First-principles data

| compound | space group | functional | E_f [eV atom⁻¹] |
|---|---|---|---|
| triclinic AgVICl6 | #1 | r2SCAN+rVV10 | -0.98 |